Relaxed structures from a DFT study of the gas-phase protolysis Pt(NH2)2F4 + NH3 → Pt(NH2)3F3 + HF

They can include metastable forms and fragments. Learned potentials proposed many of the starting structures.

A free molecule (4 F, 4 H, 2 N and 1 Pt atoms, singlet), relaxed in ωB97X-D3(BJ):
11
pbc="F F F"
Pt -0.008 -0.375 -0.345
F -1.167 -1.349 0.854
F -1.086 -0.84 -1.849
F 1.154 0.713 -1.44
F 1.027 -1.938 -0.699
N -1.173 1.146 -0.161
H -2.085 1.042 0.282
H -1.039 1.969 -0.745
N 1.195 -0.089 1.13
H 2.114 0.322 0.972
H 1.067 -0.601 2.001

A free molecule (4 F, 4 H, 2 N and 1 Pt atoms, triplet), relaxed in ωB97X-D3(BJ):
11
pbc="F F F"
Pt -0.029 0.052 -0.611
F -0.194 1.503 -1.83
F 1.898 0.196 -0.605
F 0.007 -1.17 -2.068
F -1.949 -0.107 -0.446
N 0.14 -1.47 0.591
H -0.678 -1.992 0.902
H 1.052 -1.852 0.837
N -0.071 1.348 0.841
H 0.778 1.81 1.162
H -0.953 1.684 1.226

A free molecule (3 F, 6 H, 3 N and 1 Pt atoms, singlet), relaxed in ωB97X-D3(BJ):
13
pbc="F F F"
Pt -0.004 0.044 -0.013
F -0.166 1.903 -0.585
F 1.546 -0.196 -1.148
F -1.548 0.235 1.138
N -1.181 -0.192 -1.562
H -2.025 0.36 -1.41
H -0.706 0.175 -2.385
N 1.119 0.907 1.343
H 1.873 1.406 0.872
H 0.554 1.588 1.849
N 0.151 -1.743 0.533
H 0.889 -2.34 0.171
H -0.501 -2.147 1.197

A free molecule (3 F, 6 H, 3 N and 1 Pt atoms, triplet), relaxed in ωB97X-D3(BJ):
13
pbc="F F F"
Pt -0.307 -0.264 -0.021
F -2.137 -0.817 -0.29
F 0.083 -0.516 -1.903
F -0.629 0.018 1.869
N -0.668 1.641 -0.357
H -0.722 1.998 -1.302
H -1.048 2.231 0.372
N 0.187 -2.077 0.327
H 0.372 -2.723 -0.433
H 0.057 -2.49 1.245
N 1.402 0.705 0.167
H 1.546 1.263 1
H 1.864 1.031 -0.673

The products' complex (4 F, 7 H, 3 N and 1 Pt atoms, singlet), relaxed in ωB97X-D3(BJ):
15
pbc="F F F"
Pt -0.009 -0.351 -0.092
F -0.127 1.405 -1.006
F 1.665 -0.762 -0.98
F -0.206 3.184 0.716
F -1.669 0.015 0.825
N -1.008 -1.016 -1.638
H -0.405 -0.848 -2.442
H -1.807 -0.39 -1.726
N 0.053 -2.028 0.738
H 0.773 -2.703 0.501
H -0.705 -2.325 1.345
N 1.056 0.739 1.227
H 2.041 0.878 0.997
H -0.281 2.601 -0.048
H 0.629 1.602 1.584
